gas-phase dissociative ionization e⁻ + TiCl3(OEt) → TiCl3 + OEt⁺ (rearranged) + 2 e⁻
functional: PBE0-D3(BJ)//ωB97X-D3(BJ)
remark: not checked against measurements
reaction threshold energy from thermochemistry at 0 K: 10.30 eV

alpha-cristobalite SiO₂ (101) surface, single silanol coverage 4.9 /nm², reaction O-Co(C5H5)* + H2O → O-Co(OH)* + CpH (co-reactant's ligand exchange; following O-H* + CoCp2 → O-Co(C5H5)* + CpH; the grafted Co is bonded to one O and one OH of the surface), periodic surface cell, 1.63 nm²
functional: transition-state theory on rev-vdW-DF2//r2SCAN+rVV10
remark: r2SCAN+rVV10 missed its lab check on barriers; a spin crossing wasn't calculated; its electronic state is in doubt; the products lie above the transition state; the reference surface isn't in its lowest form; the reference surface relaxed to a lower form
log10 of the rate constant in s⁻¹ from the adsorbed state at 100 °C: -7.4
log10 of the rate constant in s⁻¹ from the adsorbed state at 200 °C: -3.0
log10 of the rate constant in s⁻¹ from the adsorbed state at 300 °C: -0.2
log10 of the rate constant in s⁻¹ from the adsorbed state at 400 °C: 1.8

clean C54 TiSi₂(001) surface, surface Ti atom (bonded to 4 Si, and to O of the adsorbate; 0.2 Å above the adsorbate-free surface's top heavy atom) beside reacted O3 (split into 3 × O (on Si and Ti)), adsorbate coverage of 0.64 per nm²
functional: PBEsol ΔSCF on r2SCAN+rVV10 geometries
remark: its lab check passed, but had no case like this; the thin slab distorts; the surface is metastable, as it has a lower form; other products may be lower
Ti 2p3/2 relative binding energy (substrate line set to zero): 1.06 eV

In-Ga-Zn oxide (amorphous, 3:1:1 metal atomic ratio), In atom (bonded to 5 O; 3.00 Å from the defect) at interstitial H (charge -1; as a hydroxyl; nearest metals In at 2.7 Å, In at 2.7 Å, In at 2.9 Å, In at 3.0 Å and Ga at 3.0 Å)
functional: HSE06 on r2SCAN geometries
remark: such values missed their lab check, which had only other elements; a learned potential made the glass; metals trap two of the electrons, and in HSE06 such forms are almost never as stable as charge +1
QCC C_Q for In-115: 175 MHz

In-doped wurtzite AlN with In on 16.7% of cation sites, (0001) thin film under +2% biaxial strain, one quasirandom Al₄₀In₈N₄₈ supercell, monodomain state
functional: DFT (PBEsol)
remark: not checked against measurements
elastic stiffness constant C11: 310 GPa
elastic stiffness constant C12: 105 GPa
elastic stiffness constant C13: 100 GPa
elastic stiffness constant C33: 288 GPa
elastic stiffness constant C44: 101 GPa

oxygen interstitial defect in amorphous In-Ga-Zn oxide of metal composition In:Ga:Zn = 1:1:4, at a site where it rests at charge 0 as a peroxide ion, with O bonded to Zn at 1.94 Å, Zn at 1.94 Å, In at 2.54 Å, and O bonded to In at 2.12 Å, Zn at 2.21 Å
functional: HISS
remark: a learned potential made the glass; not checked against measurements, and a related check on crystals missed; a single hole may be bound too weakly; one site in one model; a lower form of another sort isn't counted
(1-/0) thermodynamic transition level below the conduction band edge: 0.96 eV
(2-/1-) thermodynamic transition level below the conduction band edge: 1.80 eV
(1-/0) thermodynamic transition level above the valence band edge: 2.26 eV
(2-/1-) thermodynamic transition level above the valence band edge: 1.41 eV

Y-doped wurtzite Al₀.₇₅Sc₀.₂₅N with Y on 12.5% of cation sites, fully relaxed, single Al₃₀Sc₁₂Y₆N₄₈ SQS, single domain
functional: r2SCAN meta-GGA
remark: the same calculation in r2SCAN+rVV10 missed its lab check
d33 piezoelectric coefficient: 22.5 pm/V
d31 piezoelectric coefficient: -8.5 pm/V
d15 piezoelectric coefficient: -2.8 pm/V
effective piezoelectric coefficient d33,f of a clamped film along c: 12.11 pm/V

gas-phase reaction ZrCl2(NMe2)2 → ZrCl2(NMe2) + NMe2
functional: CCSD(T)//PBE0-D3(BJ)
remark: not checked against measurements
bond dissociation enthalpy (BDE) at 298 K: 377.7 kJ mol⁻¹

ligand-dissociation step Ru(CH₃C(CH₂)CHC(CH₂)CH₂)* ⟶ Ru* + CH₃C(CH₂)CHC(CH₂)CH₂* at the Ru(10-15) surface
functional: r2SCAN+rVV10//rev-vdW-DF2
remark: the same calculation in rev-vdW-DF2 missed its lab check; an earlier saddle may be higher; no saddle, and the path may rise further
ΔE_max of the proposed path vs. adsorbed reactant: 0.55 eV

In-Ga-Zn oxide (amorphous, 1:3:2 metal atomic ratio), O atom (neighbours Ga at 1.82 Å (which has 3 O), Zn at 2.01 Å (5 O), In at 2.18 Å (6 O), Zn at 2.47 Å (5 O); 2.62 Å from the defect) at an O vacancy holding two H (charge +1; as one H on metal and a hydroxyl; the missing O was bonded to 2 Ga and 2 Zn; nearest metals Zn at 1.7 Å, Ga at 1.9 Å, Ga at 2.3 Å, Zn at 2.5 Å and Ga at 3.4 Å)
functional: LAK on r2SCAN geometries
remark: not checked against measurements; a learned potential made the glass; it may ionize in a larger cell; this form is never the stable one in HSE06
A_iso(¹⁷O): -61.0 MHz
principal value of A(¹⁷O) with the smallest magnitude: -51.8 MHz
¹⁷O hyperfine principal value (intermediate in magnitude): -52.0 MHz
¹⁷O hyperfine principal value (largest in magnitude): -79.3 MHz

hydroxylated monoclinic HfO2(-111), with 2.3 terminal OH and 2.3 bridging OH per nm², C atom (bonded to 3 H and C; one of 3 alike) of intact adsorbed (2,4-dimethylpentadienyl)(ethylcyclopentadienyl)ruthenium, coverage 0.76 per nm²
functional: r2SCAN ΔSCF on r2SCAN+rVV10 geometries
remark: its lab check passed, but had no case like this
EB(C 1s) (adsorbate-free surface E_vac = 0, calibrated to one experimental line): 290.00 eV

clean NiAl(110), C atom (in a molecule with no bond to the surface; bonded to 2 H and 2 C; one of 2 alike) of intact adsorbed Ru(EtCp)2, adsorbate coverage of 1.08 per nm²
functional: r2SCAN on r2SCAN+rVV10 geometries
remark: the hole is probably overscreened in this small cell
Bader charge of C with the core hole (hole charge included): -1.08 e
ΔN_Bader of the adsorbate (core-hole state minus ground state, overestimates charge transfer): 0.29

Cl on O's site in amorphous In-Ga oxide (In:Ga = 2:1), at an O site originally bonded to Ga at 1.90 Å, In at 2.14 Å, In at 2.20 Å, In at 2.43 Å, Fermi level at the conduction band minimum, against ½Cl2 and ½O2
functional: HSE06 (relaxed in HSE06)
remark: a learned potential made the glass; not checked against measurements; one site in one model
energy of formation for charge state +1: 2.40 eV

Hf(NMe2)4 adsorbed on bare θ-TaN(0001), ending in Ta, molecularly adsorbed at 1.12 per nm²
functional: rev-vdW-DF2
remark: the surface is metastable, as it has a lower form; at best metastable, as a reacted form is lower in r2SCAN+rVV10
d_min(N_ads-Ta_surf): 2.34 angstrom

free-standing (101) slab of tetragonal (P42/nmc) HfO₂ with 6 cation layers, Miller indices based on a 3.6 × 3.6 × 5.2 Å unit cell, unpassivated, 2 Lu_Hf + 1 V_O per 45 Å² cell, Lu in the first subsurface cation layer
functional: one-shot HSE06 on r2SCAN+rVV10 orbitals and geometries
remark: not checked against measurements; the doped film is only metastable
solution energy (taking up bixbyite Lu2O3 and giving off monoclinic HfO2): -0.656 eV per Lu

Ca-doped wurtzite ZnO with Ca on 8.33% of cation sites, (0001) thin film under +1% biaxial strain, one quasirandom Zn₄₄Ca₄O₄₈ supercell, monodomain state
functional: r2SCAN+rVV10
clamped-ion contribution to the piezoelectric constant e33: -0.61 C/m2
internal-strain contribution to the piezoelectric constant e33: 2.29 C/m2
frozen-ion elastic constant C33: 276 GPa

fluorine-passivated wurtzite ZnO(10-10) with 11.9 fluorine atoms per nm², ligand transfer F* + AlCl(CH3)2 → CH3* + AlFCl(CH3), which hands CH3 to a top Zn atom (originally bonded to 4 F and 1 O), 1.34 nm^2 surface supercell
functional: r2SCAN+rVV10
remark: the surface is metastable, as it has a lower form
C-Zn separation at the saddle point (bond formed in the reaction): 1.96 angstrom
Al-F separation at the saddle point (bond formed in the reaction): 1.71 angstrom
r(Al-C) at the TS, bond broken: 2.72 angstrom
F-Zn interatomic distance at the saddle point, shorter of two bonds the reaction breaks: 1.94 angstrom
F–Zn distance at the saddle point, longer of two bonds broken by the reaction: 3.37 angstrom
lower bound on the imaginary frequency of the first-order saddle point: 99 cm⁻¹

ordered Hf₀.₅Zr₀.₅O₂ (#7), Hᵢ–Al(Zr) complex, ordered alloy, lowest-energy configuration for each charge state
functional: HSE06 hybrid DFT
remark: not checked against measurements
(2-/0) thermodynamic transition level above the valence band edge: 4.41 eV
pressure derivative of the (0/-2) level position above the valence-band maximum: 8 meV/GPa
rate of change with pressure of EC − ET for the (0/-2) level: 3 meV/GPa

removal of one bromine atom from an isolated POBr₂ molecule to leave POBr
functional: CCSD(T)//ωB97X-D3(BJ)
remark: not checked against measurements
0 K bond dissociation energy: 0.97 eV

wurtzite GaN with 8.33% Zn and 8.33% Zr on the cation sublattice, zero stress, single Ga₄₀Zn₄Zr₄N₄₈ SQS, homogeneous polarization switching via the nonpolar h-BN-like phase
functional: r2SCAN+rVV10
remark: not checked against measurements
energy barrier for polarization reversal: 362.2 meV per formula unit
energy of the polarization-reversed state with respect to the starting state, for a fixed dopant arrangement: 0.3 meV per formula unit
c-axis spontaneous polarization, half the polarization change on switching: 126.6 μC/cm2

bilayer of MoSSe (S-Mo-Se from the bottom) in AbA CaC stacking, stacking order: bottom → top, anions: uppercase
functional: rev-vdW-DF2 with spin-orbit coupling
remark: not checked against measurements
Γ-point valence band edge referenced to the upper vacuum level: -4.682 eV
layer-resolved VBM weight (layer 1, numbered bottom to top): 80 %
layer-resolved VBM weight (layer 2, numbered bottom to top): 20 %
conduction band minimum at K relative to the top vacuum level: -3.853 eV
contribution of layer 1 from the bottom to the conduction band minimum: 0.00 %
contribution of layer 2 from the bottom to the conduction band minimum: 100 %

gas-phase dissociation CoCp(CO) → CoCp + CO
functional: r2SCAN-D4//ωB97X-D3(BJ)
remark: not checked against measurements
0 K bond dissociation energy: 2.60 eV

decomposition SiN(CH₃)₂* → N(CH₃)₂* + Si* over Ni-terminated δ-Ni₂Si(100), indexed with b < a < c
functional: rev-vdW-DF2
remark: not checked against measurements; the surface itself rearranges
reaction energy with each species adsorbed separately: 0.08 eV

otherwise H-terminated Ge(110), band of the bend of GeH bonded to two Ge (the lower in wavenumber of 2 such; one mode per cell) at the reacting site after the step GeH3* → GeH* + H2(g) (at two bonded surface atoms (Ge-GeH3 and Ge-H)), supercell cross-section 1.4 nm²
functional: r2SCAN+rVV10
remark: the product may have lower forms
ω_harm: 430 cm⁻¹
ω_harm (D in place of H): 307 cm⁻¹

monoclinic zirconium(IV) oxide (#14), Hg(Zr) center, charge state -2
functional: r2SCAN meta-GGA
remark: such values missed their lab check
initial-state O 1s core-level binding-energy shift relative to the perfect crystal (single atom 2.2 Å from the defect center, lower value of the 2 inequivalent sites at that distance): -0.60 eV
initial-state O 1s core-level shift (CLS, binding-energy scale) from pristine bulk for one atom in the shell 2.2 Å from the defect center, higher in value of the shell's 2 site classes: -0.52 eV
O 1s initial-state CLS (binding-energy scale, perfect-crystal reference) of one atom at a distance of 2.3 Å from the defect centre: -0.45 eV
initial-state O 1s core-level binding-energy shift relative to the perfect crystal (single atom 2.4 Å from the defect center, lower value of the 2 inequivalent sites at that distance): -0.68 eV
initial-state O 1s core-level shift (CLS, binding-energy scale) from pristine bulk for one atom in the shell 2.4 Å from the defect center, higher in value of the shell's 2 site classes: -0.50 eV
mean initial-state O 1s binding energy shift of 2 atoms at 2.5 Å from the defect centre, relative to the pristine crystal: -0.71 eV

InGaZnO₄ in the amorphous phase, O atom (bonded to 2 In and 1 Ga; 3.59 Å from the defect) at interstitial H (charge -1; as H on metal; nearest metals Ga at 1.8 Å, In at 1.9 Å, Ga at 2.7 Å, Zn at 3.0 Å and In at 3.1 Å)
functional: r2SCAN meta-GGA
remark: not checked against measurements; a learned potential made the glass; usually not the lowest form at this charge; without the cell's charged background, about 0.2 eV higher per unit of positive charge; with the core hole its sign may differ
O 1s binding energy shift in the initial-state approximation, relative to the O mean in the pristine film: 0.10 eV
initial-state chemical shift of the O 1s XPS binding energy from the same atom's defect-free value: -0.16 eV

the gas-phase dissociation MoO(NH2)2 → Mo(NH2)2 + O
functional: r2SCAN-D4//ωB97X-D3(BJ)
remark: not checked against measurements; a ground state's spin is unsure
0 K bond dissociation energy: 6.57 eV

amorphous In-Ga oxide (In:Ga = 3:1), H atom (neighbours Ga at 1.55 Å (which has 3 O); nearest O at 2.52 and 2.55 Å) at an O vacancy holding one H (charge -1; as H on metal; the missing O was bonded to 1 In and 2 Ga; nearest metals Ga at 1.7 Å, Ga at 1.9 Å, In at 2.0 Å, In at 3.2 Å and Ga at 3.2 Å)
functional: LAK on r2SCAN geometries
remark: such values missed their lab check, which had only other elements; a learned potential made the glass; it may ionize in a larger cell; metals trap two of the electrons, and in HSE06 such forms are almost never as stable as charge +1
NQCC C_Q for ²H: 0.080 MHz
EFG asymmetry parameter η: 0.06

a C dangling bond (backed by three C, a C on a Si site of the top layer) near the interface of SiO2 on the polar faces of 4H-SiC (model 4), 0.9 Å into the 4H-SiC from interface 1, the Si face, (0001), of 4H-SiC against SiO2, total charge 0, reaction: C• + HCl → C-Cl + H
functional: LC-ωPBE
remark: one path at one site in one model; not checked against measurements
energy of the initial state with respect to the neutral dangling bond plus free HCl: 0.98 eV
TS energy referenced to the separated reactants, neutral dangling bond and gas-phase HCl: 2.43 eV
ΔEFS vs. DB⁰ + HCl(g): 2.04 eV
ΔE_rxn (separated reactants → separated products): 1.97 eV

Mo (Im-3m), (833) surface, unreconstructed, vicinal to (211)
functional: RPBE on rescaled PBEsol geometries
remark: not checked against measurements
work function φ: 3.79 eV
measured: Mo (Im-3m): work function = 4.28 eV (average of widely scattered measurements)

Si/Ti-terminated Ti₅Si₃(0001) with adsorbed cyclo-CH(SiI₂)CHCHCHCH
functional: r2SCAN+rVV10//rev-vdW-DF2
remark: the same calculation in rev-vdW-DF2 missed its lab check; the surface itself rearranges; run without spin, with rev-vdW-DF2's change with spin added; the program warned about an electronic state
ΔE_form (ref. HI(g), SiH₄(g), CH₄(g), H₂(g)): 1.93 eV

gas-phase dissociative ionization e⁻ + Rh(allyl)(CO) → Rh(allyl)⁺ + CO + 2 e⁻
functional: CCSD(T)//ωB97X-D3(BJ)
remark: not checked against measurements
reaction threshold energy from thermochemistry at 0 K: 8.97 eV